Calculated properties

Compound & Space group & Case & Functional & Shortest Fe–P bond length, q = 0 [Å] & Fe dopant offset from the lattice site at q = 0 [Å] & Shortest Fe–P bond length, q = -1 [Å] & Fe dopant offset from the lattice site at q = -1 [Å] \\
\hline
AlInP2 & P-4m2, #115 & Fe-on-Al substitution & DD-RSH-CAM & 2.41 & 0.01 & 2.46 & 0.00 \\